Task: estimate the r2SCAN+SOC result for Ca<sub>2</sub>Pd<sub>4</sub>AlGe<sub>3</sub> (P-4m2).
Answer: D(E) averaged from about 0.4 eV below to about 0.4 eV above E<sub>F</sub> 0.479 states/eV per atom

Q: What does optB88-vdW give for Cu<sub>2</sub>GeS<sub>3</sub> (Imm2)?
A: The D(E) averaged from about 0.4 eV below to about 0.4 eV above E<sub>F</sub> is 0.135 states/eV per atom.

Task: estimate the HSE06 result for Ir-site Ru (Ru<sub>Ir</sub>) (site 2 of 2) in Ti<sub>5</sub>Ir<sub>3</sub> (P4/mmm) (substituted fraction x = 1/12).
Answer: D(E) averaged from about 0.4 eV below to about 0.4 eV above E<sub>F</sub> 0.311 states/eV per atom

Q: What does EV93 give for a neutral Ge-on-Al antisite (site 1 of 3) in Al5Ge (Cmmm) (36-atom cell)?
A: The D(E) averaged from about 0.4 eV below to about 0.4 eV above E<sub>F</sub> is 0.396 states/eV per atom.

Q: What does PBEsol give for TiPtPd (Pnma)?
A: The D(E) averaged from about 0.4 eV below to about 0.4 eV above E<sub>F</sub> is 0.625 states/eV per atom.

Q: What does PBEsol give for Sr2Au4CuSi3 (P-4m2) (remark: doubtful: it relaxed to a cell whose proportions differ from the given one's by over 8%)?
A: The D(E) averaged from about 0.4 eV below to about 0.4 eV above E<sub>F</sub> is 0.351 states/eV per atom.

Q: What does rev-vdW-DF2 give for Nb-site Sr (Sr<sub>Nb</sub>) in 2H-NbS<sub>2</sub> (P6<sub>3</sub>/mmc) (substituted fraction x = 1/8) (remark: doubtful: the cells may differ in a second way, such as a distortion that only some of them made, so their differences needn't come from the stated change)?
A: The D(E) averaged from about 0.4 eV below to about 0.4 eV above E<sub>F</sub> is 0.623 states/eV per atom.

Q: What does PBEsol give for CuPt-ordered In<sub>0.5</sub>Ga<sub>0.5</sub>Sb (R3m)?
A: The D(E) averaged from about 0.4 eV below to about 0.4 eV above E<sub>F</sub> is 0.058 states/eV per atom.

Q: What does HSE06 give for a neutral Bi vacancy (V<sub>Bi</sub>) in HfTiBi (Pnma) (periodic cell with 24 atoms)?
A: The D(E) averaged from about 0.4 eV below to about 0.4 eV above E<sub>F</sub> is 0.583 states/eV per atom.

Q: What does HSEsol give for a neutral S-on-Sn antisite (site 2 of 2) in Ta2Sn2S7Se (P3m1) (48-atom cell)?
A: The D(E) averaged from about 0.4 eV below to about 0.4 eV above E<sub>F</sub> is 0.243 states/eV per atom.

Q: What does HSE12 give for Ta<sub>2</sub>NbW<sub>3</sub> (Cmmm)?
A: The D(E) averaged from about 0.4 eV below to about 0.4 eV above E<sub>F</sub> is 0.619 states/eV per atom.

Task: estimate the PBEsol result for a neutral H interstitial in CaRh3Ga2 (P6/mmm) (36-atom cell).
Answer: D(E) averaged from about 0.4 eV below to about 0.4 eV above E<sub>F</sub> 0.564 states/eV per atom

Q: What does r2SCAN+SOC give for Pt-site Au (Au<sub>Pt</sub>) in Zr<sub>4</sub>PtGa<sub>3</sub> (Pmm2) (substituted fraction x = 1/4)?
A: The D(E) averaged from about 0.4 eV below to about 0.4 eV above E<sub>F</sub> is 0.633 states/eV per atom.

Q: What does HSE06 give for Ti-site Co (Co<sub>Ti</sub>) in TiIrSi (Pnma) (substituted fraction x = 1/8) (remark: doubtful: the cells may be in different spin or electronic states, so their differences needn't come from the stated change)?
A: The D(E) averaged from about 0.4 eV below to about 0.4 eV above E<sub>F</sub> is 0.275 states/eV per atom.

Q: What does v2-sregTM give for SrY3Zn4 (P4/mmm)?
A: The D(E) averaged from about 0.4 eV below to about 0.4 eV above E<sub>F</sub> is 0.786 states/eV per atom.

Task: estimate the r2SCAN result for vanadium-site Zr (Zr<sub>V</sub>) in MgV<sub>2</sub>Ga<sub>4</sub> (I4/mmm) (substituted fraction x = 1/8) (remark: doubtful: the cells may be in different spin or electronic states, so their differences needn't come from the stated change).
Answer: D(E) averaged from about 0.4 eV below to about 0.4 eV above E<sub>F</sub> 0.330 states/eV per atom

Q: What does r2SCAN give for a neutral F vacancy (V<sub>F</sub>) (site 1 of 2) in Fr<sub>2</sub>KCdF<sub>6</sub> (I4/m) (periodic cell with 30 atoms) (remark: doubtful: a label or description may not fit the structure that was computed)?
A: The D(E) averaged from about 0.4 eV below to about 0.4 eV above E<sub>F</sub> is 0.523 states/eV per atom.

Task: estimate the PBEsol result for a neutral Ba vacancy (V<sub>Ba</sub>) (next to 6 Au and 6 P) in Ba<sub>3</sub>Au<sub>2</sub>Zn<sub>2</sub>P<sub>4</sub> (P-3m1) (periodic cell with 33 atoms).
Answer: D(E) averaged from about 0.4 eV below to about 0.4 eV above E<sub>F</sub> 0.142 states/eV per atom

Q: What does PBEsol give for a neutral Ir vacancy in Ir2Zn2B (P4/mbm) (40-atom cell)?
A: The D(E) averaged from about 0.4 eV below to about 0.4 eV above E<sub>F</sub> is 0.322 states/eV per atom.

Task: estimate the BLYP result for the neutral C interstitial (C<sub>i</sub>) in ZrRh<sub>6</sub>Ge<sub>4</sub> (P-6m2) (periodic cell with 33 atoms).
Answer: D(E) averaged from about 0.4 eV below to about 0.4 eV above E<sub>F</sub> 0.453 states/eV per atom

Task: estimate the PBEsol result for a neutral H interstitial in TaW7 (P-4m2) (32-atom cell).
Answer: D(E) averaged from about 0.4 eV below to about 0.4 eV above E<sub>F</sub> 0.471 states/eV per atom

Task: estimate the PBEsol result for Mo-site Ag (Ag<sub>Mo</sub>) in gamma-MoC (substituted fraction x = 1/18).
Answer: D(E) averaged from about 0.4 eV below to about 0.4 eV above E<sub>F</sub> 0.298 states/eV per atom

Q: What does BEEF-vdW give for Se-site C (C<sub>Se</sub>) in 2Ha-TaSe<sub>2</sub> (substituted fraction x = 1/16)?
A: The D(E) averaged from about 0.4 eV below to about 0.4 eV above E<sub>F</sub> is 0.518 states/eV per atom.

Q: What does r2SCAN+SOC give for Zn-site Cd (Cd<sub>Zn</sub>) (next to 2 Au, 6 Mg and 2 Zn) in Mg<sub>3</sub>Au<sub>2</sub>Zn<sub>4</sub> (C2/m) (substituted fraction x = 1/16)?
A: The D(E) averaged from about 0.4 eV below to about 0.4 eV above E<sub>F</sub> is 0.247 states/eV per atom.